Simulation summary

r²SCAN gives Al4 Au1 Ru3 in No. 47 a density of states within about 0.4 eV of the Fermi energy of 0.239 states/eV per atom.

HSE gives Al3 Ni1 Pt2 in No. 160 a density of states within about 0.4 eV of the Fermi energy of 0.355 states/eV per atom.

HSE predicts that O7 Ru2 Sr2 in No. 141 has a density of states within about 0.4 eV of the Fermi energy of 0.199 states/eV per atom, a spin polarisation near the Fermi level of -41.82 % and a maximum spin magnetic moment on a single atom of 1.792 μB.

r²SCAN predicts that the Ca_Sn (q = 0) defect in Ca2 In1 Pd4 Sn1 in No. 164 (32 atoms/cell) has a density of states within about 0.4 eV of the Fermi energy of 0.438 states/eV per atom.

HSE predicts that a neutral Ti vacancy (site 2 of 2) in Ti6ZnBi in P-6m2 (24-atom cell) has a density of states within about 0.4 eV of the Fermi energy of 0.706 states/eV per atom.

HSE predicts that ordered Ta0.5Nb0.5Mo in No. 47 has a density of states within about 0.4 eV of the Fermi energy of 0.617 states/eV per atom.

r²SCAN gives the Fe_Ti (q = 0) defect in Fe1 Pt2 Ti1 in No. 123 (32 atoms/cell) (remark: doubtful) a density of states within about 0.4 eV of the Fermi energy of 0.439 states/eV per atom, a spin polarisation near the Fermi level of -57.58 %, a net spin magnetisation per cell of 21.25 μB and a maximum spin magnetic moment on a single atom of 3.306 μB.

GGA-PBEsol predicts that Co2 Ga1 Os2 in No. 8 has a density of states within about 0.4 eV of the Fermi energy of 1.114 states/eV per atom and an alloy formation enthalpy from the I4/m parent compounds Os4Ga and Co4Ga of -11.14 meV/atom.

r²SCAN gives the W_Zr defect (site 1 of 2) in ordered Hf0.2Zr0.8C in No. 12 (1/12 substitution) a density of states within about 0.4 eV of the Fermi energy of 0.178 states/eV per atom.

HISS predicts that Pd4 Si3 Sr2 Zn1 in No. 115 has a density of states within about 0.4 eV of the Fermi energy of 0.371 states/eV per atom.

vdW-DF-cx predicts that a neutral As-on-Se antisite in La4BiAs2Se in P2/m (32-atom cell) has a density of states within about 0.4 eV of the Fermi energy of 0.291 states/eV per atom.

LDA gives Al3 Co1 Ru2 in No. 123 a density of states within about 0.4 eV of the Fermi energy of 0.667 states/eV per atom.